formula; space group; case; method; remark; result
reaction Ti(C6H6)* → Ti(cyclo[CCHCHCHCHCH])* + H* on Al-terminated Al3Ti(110); -; -; r2SCAN+rVV10//rev-vdW-DF2; "this method puts whole depositions too far uphill; may include the slab's own magnetism"; reaction energy for separately adsorbed reactants and products 0.72 eV
hydroxylated monoclinic HfO2(001) surface bearing 7.6 bridging OH/nm², after 3.8 OH/nm² were substituted by Cl; -; 1.05 nm² supercell; HSE06//r2SCAN+rVV10; -; "vacuum-referenced valence-band maximum (VBM) of the slab -8.20 eV; LUMO level of the slab relative to vacuum -2.72 eV"
(101)-oriented α-cristobalite SiO2 with 4.9 × 10¹⁴ surface Cl atoms/cm²; -; "surface Si atom (bonded to 3 O, and to O of the adsorbate; 2.4 Å below the adsorbate-free surface's top heavy atom) beside reacted atomic O (turned into ClO (with Cl from the slab, on Si)), areal coverage of 0.61 per square nanometer"; HSE06 ΔSCF on r2SCAN+rVV10 geometries; "its lab check passed, but had no case like this; other products may be lower"; "Si 2p3/2 BE (vs. E_vac of the adsorbate-free surface, one-point calibration to experiment) 109.12 eV; EB(Si 2p3/2) − EB(substrate Si 2p3/2) 0.05 eV"
single iridium adatom on an unsupported perfect monolayer of h-BN; -; -; rev-vdW-DF2 on r2SCAN+rVV10 geometries; "not checked against measurements; assumes that the spin changes freely"; penetration barrier through the sheet from the landing site 5.20 eV
MgIn; P4/mmm; -; PBEsol + Boltzmann transport; the same calculation in r2SCAN missed its lab check; "electrical resistivity due to phonon scattering at 373 K, current along a 6.10 micro-ohm cm; ρph along the c axis at 373 K 7.60 micro-ohm cm; directionally averaged electron-phonon resistivity at 373 K 6.53 micro-ohm cm"
rutile TiO2 with 1 Mg for Ti and 1 O vacancy in 8 formula units; -; lowest arrangement found, (110) film clamped to the lattice of RuO2, space group P1, the ideal rutile cell's axes a ≤ b; LDA; "not checked against measurements; for one orientation of the dopants; the cell is polar, so this may be a frozen ferroelectric's response; undoped rutile TiO2 comes out much too soft; includes local shifts around the defects"; P_ion (formal charges) 21.1 μC cm⁻²
low-density non-crystalline InGaZnO4 (mass density 5.53 g/cm³); -; "O atom (bonded to 1 In, 1 Ga and 2 Zn; 3.47 Å from the defect) at interstitial H (charge +1; as a hydroxyl; nearest metals Zn at 2.4 Å, Zn at 2.5 Å, Zn at 2.7 Å, In at 3.1 Å and Ga at 3.4 Å)"; HSE06 on r2SCAN geometries; "such values missed their lab check; a learned potential made the glass; includes a lasting rearrangement of the glass"; ¹⁷O QCC (C_Q) -3.50 MHz
cubic ZnTe; -; hafnium incorporated on the zinc sublattice; r2SCAN+rVV10; this charge state isn't settled; "nearest-neighbour Hf–Te distance, charge state 0 2.78 Å; off-center displacement of Hf (charge state 0) 0.01 Å"
amorphous InGaZnO_x (In/Ga/Zn molar ratio 1/1/4); -; "O atom (bonded to 1 In and 3 Zn; 3.06 Å from the defect) at an O vacancy holding one H (charge -1; as H on metal; the missing O was bonded to 4 Zn; nearest metals Zn at 1.5 Å, Zn at 1.7 Å, In at 2.1 Å, Zn at 2.7 Å and Zn at 3.3 Å)"; r²SCAN; "not checked against measurements; a learned potential made the glass; it may ionize in a larger cell; metals trap two of the electrons, and in HSE06 such forms are almost never as stable as charge +1; without the cell's charged background, about 0.2 eV higher per unit of positive charge; with the core hole its sign may differ"; "initial-state O 1s core-level binding energy shift relative to the O average in the defect-free film -0.07 eV; O 1s BE shift (initial state only, same atom, defective minus pristine) 0.16 eV"
the reaction CH3CH* → CH2CH* + H* on Al-terminated RuAl(100); -; -; harmonic transition-state theory on optB88-vdW//rev-vdW-DF2; the same calculation in rev-vdW-DF2 missed its lab check on barriers; "base-10 logarithm of the forward reaction rate constant in s⁻¹ at 200 °C 4.8; base-10 logarithm of the forward reaction rate constant in s⁻¹ at 300 °C 6.2; base-10 logarithm of the forward reaction rate constant in s⁻¹ at 400 °C 7.2; log10 of the reverse reaction rate per site in s⁻¹ at unit coverages and 300 °C 5.5"
amorphous InGaZnO_x (In/Ga/Zn molar ratio 2/2/1); -; "O atom (of a hydroxyl; neighbours Zn at 2.01 Å (which has 4 O), In at 2.25 Å (5 O), In at 2.27 Å (6 O); H at 0.989 Å; 0.99 Å from the defect) at interstitial H (charge -1; as a hydroxyl; nearest metals Zn at 2.6 Å, In at 2.7 Å, In at 2.8 Å, In at 3.0 Å and Ga at 3.2 Å)"; HSE06 on r2SCAN geometries; "such values missed their lab check; a learned potential made the glass; metals trap two of the electrons, and in HSE06 such forms are almost never as stable as charge +1; includes a lasting rearrangement of the glass"; "¹⁷O QCC (C_Q) -4.79 MHz; quadrupole asymmetry parameter η 0.41"
Cl2 on the clean rutile TiO2(110) surface; -; non-dissociative adsorption, θ = 0.87 nm⁻²; r2SCAN+rVV10 in VASP; "not checked against measurements; depends on the slab's thickness"; E_ads (negative for stable adsorption) -0.58 eV